Calculated properties

1. α-cristobalite SiO2(101) with a single-silanol density of 4.9 nm⁻², band of the symmetric N-H stretch of NH2 bonded to Hf (one mode per cell) at the reacting site after the step O-HfBr3* + NH3 → O-HfBr2(NH2)* + HBr (earlier: HfBr4 binds at O-H and loses Br as HBr), supercell cross-section 1.6 nm²: DFT (PBEsol) (remark: not checked against measurements; another conformer than in r2SCAN+rVV10; the product may have lower forms) per-cell infrared absorption intensity for light polarized normal to the surface 1.0 km/mol